{"formula": "HfAg2Au", "sg": "I4/mmm", "xc": "MACE-MPA-0 (machine-learned potential)", "C44 [GPa]": 45.92, "Hill-averaged Poisson ratio": 0.379, "longitudinal sound speed in the polycrystalline material [km/s]": 3.523, "polycrystalline shear wave velocity [km/s]": 1.558, "Θ_D (elastic) [K]": 199.1}
{"formula": "Li6OTe2", "sg": "Fm-3m", "xc": "PBEsol", "C44 [GPa]": 13.17, "Hill-averaged Poisson ratio": 0.245, "longitudinal sound speed in the polycrystalline material [km/s]": 3.959, "polycrystalline shear wave velocity [km/s]": 2.301, "Θ_D (elastic) [K]": 295.7}
{"formula": "YPd5Ga", "sg": "P4/mmm", "xc": "PET-OMAD-S (machine-learned potential)", "C44 [GPa]": 52.03, "Hill-averaged Poisson ratio": 0.341, "longitudinal sound speed in the polycrystalline material [km/s]": 4.526, "polycrystalline shear wave velocity [km/s]": 2.221, "Θ_D (elastic) [K]": 291.9}
{"formula": "Al6P5As", "sg": "P-4m2", "xc": "GFN1-xTB (tight binding)", "C44 [GPa]": 47.06, "Hill-averaged Poisson ratio": 0.278, "H_V (empirical estimate) [GPa]": 5.459, "longitudinal sound speed in the polycrystalline material [km/s]": 6.826, "polycrystalline shear wave velocity [km/s]": 3.784, "Θ_D (elastic) [K]": 451.6}